Calculated properties

* gaseous GaCl3(NMe3), name: trichloro(trimethylamine)gallium: binary-encounter-Bethe (BEB) theory on Hartree-Fock orbitals with an ωB97M-V threshold (remark: not checked against measurements) electron-impact TICS at 100 eV 20.7 Å², electron-impact TICS at 200 eV 16.6 Å², electron-impact TICS at 500 eV 9.88 Å², electron-impact TICS at 1000 eV 6.06 Å²
* amorphous HfF₄ model, reaction Hf* + 4 F* + 2 CH4(g) → Hf vacancy + HfF2(CH3)2(g) + 2 HF(g) at a top Hf atom (originally bonded to 6 F), cell area 1.39 nm²: HSE06-D3(BJ)//r²SCAN+rVV10 (remark: r2SCAN+rVV10 missed its lab check on which materials etch; one site of one small amorphous model) overall energy of reaction per atom etched 7.17 eV
* hexagonal MoSi₂, antimony at the silicon position (SbSi): DFT-r2SCAN (remark: may be far off, from a poor partition) Bader charge on Sb for defect charge state q = +1 -0.06 e
* amorphous InGaZnO4 (cooled at 270 K/ps), O atom (bonded to 3 Ga at 1.86 to 1.97 Å), defect-free, quenched sample 4: HSE06 on r²SCAN geometries (remark: such values missed their lab check; a learned potential made the glass) ¹⁷O quadrupole coupling constant (C_Q) 6.44 MHz
* SiF₂I₂* → SiF₂I* + I* on the Si-terminated tetragonal WSi₂(112) surface: RPBE//rev-vdW-DF2 E_TS relative to the gas-phase reactant 0.57 eV
* rock-salt ZrN (space group Fm-3m), Mn on Zr's site: DFT-r2SCAN (remark: not checked against measurements) elastic dipole P, with P_ij = P δ_ij (positive for expansion of the host) -3.1 eV
* aqueous Si(OH)F2-NHSiH3, before any attack on the bond shown by the dash: ωB97M-V/SMD//B3LYP-D4 Wiberg bond index of the Si–N bond to the leaving group 0.83, q_IAO(central Si) 2.03 e, partial charge on the leaving nitrogen from intrinsic atomic orbital analysis -1.22 e, energy of the highest occupied molecular orbital -10.361 eV, E_LUMO (possibly a diffuse state) 0.695 eV
* interstitial F in amorphous In-Zn oxide (In:Zn = 1:5), charge -1, as a fluoride ion, with F bonded to Zn at 1.94 Å, In at 2.31 Å: DFT-r2SCAN (remark: a learned potential made the glass) highest harmonic wavenumber of the defect with the host atoms frozen 378 cm^-1, atoms-in-molecules (AIM) charge on that fluorine atom -0.80 e
* amorphous phase of In-Ga-Zn-O with 5:1:3 cation stoichiometry, O atom (bonded to 2 In and 2 Ga; 3.30 Å from the defect) at interstitial H (charge -1; as a hydroxyl; nearest metals In at 2.4 Å, In at 2.6 Å, In at 2.6 Å, Ga at 2.7 Å and In at 3.0 Å): DFT-r2SCAN (remark: such values missed their lab check; a learned potential made the glass; the structure isn't a minimum in HSE06; it may ionize in a larger cell; metals trap two of the electrons, and in HSE06 such forms are almost never as stable as charge +1) ¹⁷O quadrupole coupling constant (C_Q) -2.24 MHz, electric field gradient asymmetry parameter 0.55
* amorphous In-Ga mixed oxide with a molar In-to-Ga ratio of 1:5, Ga atom (neighbours O at 1.87, 1.92, 1.98 and 2.00 Å; H at 1.68 Å; nearest metal Ga at 2.95 Å; 1.68 Å from the defect) at an O vacancy holding two H (charge 0; as two H on metals; the missing O was bonded to 1 In and 3 Ga; nearest metals Ga at 2.1 Å, Ga at 2.1 Å, In at 2.3 Å, Ga at 2.8 Å and In at 3.5 Å): HSE06 ΔSCF on r²SCAN geometries (remark: not checked against measurements; a learned potential made the glass) Ga 2p binding energy relative to the average for gallium in the defect-free film -0.35 eV
* beta-Si₃N₄, iron at the silicon position (FeSi), charge state -1, 5 unpaired electrons, free-carrier scattering neglected, defect concentration 1 × 10²⁰ cm⁻³: r²SCAN + T-matrix and Boltzmann transport (remark: this method missed its lab check on dopants that give free carriers; the defect's scattering is probably a little low; leaves out scattering by the defect's spin or reorientation; this method makes the pure crystal's conductivity far too high) mean phonon-defect scattering rate τ⁻¹ at a frequency of 2 THz 0.72 ns⁻¹, mean phonon-defect scattering rate τ⁻¹ at a frequency of 3 THz 11 ns⁻¹, mean phonon-defect scattering rate τ⁻¹ at a frequency of 4 THz 30 ns⁻¹, mean phonon-defect scattering rate τ⁻¹ at a frequency of 6 THz 200 ns⁻¹, mean phonon-defect scattering rate τ⁻¹ at a frequency of 8 THz 150 ns⁻¹, mean phonon-defect scattering rate τ⁻¹ at a frequency of 12 THz 120 ns⁻¹
* HCl on clean Ta-terminated θ-TaN(0001), coverage 1.12 per nm², reacted: split into Cl (on Ta) and H (on Ta), 1 Cl-H bond opened: r²SCAN+rVV10 (remark: this method missed its lab check; the surface is metastable, as it has a lower form; other products may be lower) E_ads for reactive adsorption from the gas phase (negative if exothermic) -4.49 eV
* gaseous AlMe(OAc)⁻, anion of: (acetato)(methyl)aluminium: ωB97M-V//ωB97X-D3(BJ) 2S+1 (ground state) 1
* Cu(111) slab with a CHC adsorbate layer, A = 0.9 nm²: optB88-vdW//rev-vdW-DF2 (remark: at best metastable in rev-vdW-DF2) average formation energy per adsorbate at a coverage of 10.0 nm⁻², relative to gas-phase CH₄ and H₂ 4.29 eV
* gas-phase electron-impact dissociative ionization e + RuCl₂(CO) → RuCl(CO)⁺ + Cl + 2e: ωB97M-V//ωB97X-D3(BJ) (remark: not checked against measurements) minimum energy thermochemically required for the reaction at 0 K 11.85 eV
* amorphous phase of In-Ga-Zn-O with 2:2:1 cation stoichiometry, O atom (bonded to 2 Ga and 1 Zn at 1.81 to 1.93 Å), pristine, quenched model 1: DFT-r2SCAN (remark: such values missed their lab check; a learned potential made the glass) ¹⁷O quadrupole coupling constant (C_Q) 5.76 MHz, electric field gradient asymmetry parameter 0.59
* vacancy of S beside a vacancy of S across the layer in free-standing monolayer 2H-WS2: r²SCAN+rVV10 (remark: not checked against measurements) binding energy for neutral pair from neutral constituents (positive = bound) 0.22 eV
* gas-phase reaction SnH3(NH2) → SnH3 + NH2: a collision-limit estimate on r²SCAN-D4//PBE0-D3(BJ) (remark: not checked against measurements) log10(k∞,max/s⁻¹) at 200 °C -14.2, log10(k∞,max/s⁻¹) at 300 °C -8.7, log10(k∞,max/s⁻¹) at 400 °C -4.9
* W(C2H5)F4 adsorbed on W(110): r²SCAN+rVV10//rev-vdW-DF2 (remark: the same calculation in rev-vdW-DF2 missed its lab check; some starts fell apart, so it may be short-lived) E_form using solid W and CH₄, HF and H₂ gases as references -3.44 eV
* AlTi₄N₃ MAX phase, r2SCAN-optimized geometry: PBEsol + Boltzmann transport with a constant relaxation time (remark: the same calculation in r2SCAN missed its lab check on Hall coefficients for a constant mean free path; a component's sign depends on the scattering that is assumed) ordinary R_H (B ∥ a, B → 0, 295 K) -23.0 ×10⁻¹⁰ m³/C, R_H (ordinary, B → 0, B ∥ c, T = 295 K, negative if electron-like) -35.3 ×10⁻¹⁰ m³/C, ordinary R_H at 295 K (low-field limit, directional average, negative if electron-like) -27.1 ×10⁻¹⁰ m³/C
* reaction S(O)H⁺(g) → SO(g) + H⁺(g): ωB97M-V//ωB97X-D3(BJ) (remark: not checked against measurements) reaction energy for dissociation at 0 K 5.98 eV
* gaseous Si(nBu)F3, name: butyltrifluorosilane: B2GP-PLYP-D3(BJ)//ωB97X-D3(BJ) (remark: not checked against measurements; the ion is at best metastable) anion vertical detachment energy 1.63 eV
* 4H-SiC, tungsten at an interstitial site (Wᵢ), spin state with total moment 0 μB for defect charge +2 and 1 μB for defect charge +1: HISS mass-weighted displacement ΔQ between charge states +2 and +1 2.29 amu^½ Å, maximum atomic displacement between charge states +2 and +1 0.25 Å
* initially bare α-quartz SiO2(0001), closed by siloxane bridges, after adsorbing 2.8 HCl per nm², 1.44 nm² cell: RPBE//r²SCAN+rVV10 (remark: a rebuilt layer, which a real surface needn't reach) vacuum level offset between the modified and unmodified surfaces (modified minus unmodified), referenced to the bulk-like region of the slab -0.08 eV
* TiSi2 (space group Fddd), Fe on Si's site, with a the shortest axis and c the longest: PBEsol + defect scattering theory (remark: not checked against measurements) orientationally averaged specific residual resistivity (dilute limit) 27.8 μΩ cm per at.%
* clean NiSi(010) (Pnma setting, b the shortest axis), C atom (bonded to O and Mo; one of 4 alike) of intact adsorbed Mo(CO)6, θ = 0.89 nm⁻²: r²SCAN ΔSCF on r²SCAN+rVV10 geometries (remark: its lab check passed, but had no case like this; the thin slab distorts; the surface is metastable, as it has a lower form; at best metastable, as a reacted form is lower; a bond of the surface opens) Fermi-referenced C 1s XPS binding energy calibrated to a single measured peak 286.14 eV
* the reaction Ru(EtCp)(dmpd)* → Ru(dmpd)* + (EtCp)* on Ru(0001) precovered with 5.0 H per nm², 1.59 nm² cell, dmpd: 2,4-dimethylpentadienyl: r²SCAN+rVV10//rev-vdW-DF2 (remark: the same calculation in rev-vdW-DF2 missed its lab check on clean surfaces' barriers; the search may have missed a lower arrangement of the layer; DFT didn't follow the whole path; the saddle is mainly another motion than the bond's breaking) E_a from the adsorbed reactant 1.07 eV
* the gas-phase dissociative electron attachment e⁻ + AlBr3(OMe2) → AlBr2(OMe2) + Br⁻: r²SCAN-D4//ωB97X-D3(BJ) (remark: not checked against measurements) minimum energy thermochemically required for the reaction at 0 K 1.13 eV
* clean p(2×2)-reconstructed Ge(100) surface with asymmetric (buckled) dimers after uptake of 9.4 F atoms/nm², removal of one surface atom as GeF4(g), cell area 1.28 nm²: rev-vdW-DF2//r²SCAN+rVV10 (remark: not checked against measurements; a rebuilt layer, which a real surface needn't reach; an upper bound) energy cost of removal at the easiest site found, with any ligands abstracted from the surface 1.61 eV
* gas-phase TS for protolytic formation of In(CH₃O)(CH₃)₂ from In(CH₃)₃ and CH₃OH with release of CH₄, singlet PES: ωB97X-D3(BJ) magnitude of the imaginary vibrational frequency 1337 cm^-1, net Hirshfeld charge on the first reactant moiety 0.11 e
* bare platinum(111), full inhibitor layer of (dimethylamino)trimethylsilane (bound by SiMe3(NMe2) → SiC5H14N* + ½ H2), grafting density 1.8 molecules/nm², 1.67 nm² simulation cell: r²SCAN+rVV10 electron work function 3.60 eV
* SiH₂I₂ on a Si(100)-(2×1) slab whose dimer atoms each carry one F, intact molecule, surface coverage 0.85 nm^-2: rev-vdW-DF2//r²SCAN+rVV10 (remark: not checked against measurements; at best metastable, as a reacted form is lower in r2SCAN+rVV10) adsorption energy, negative when adsorption is favourable -0.32 eV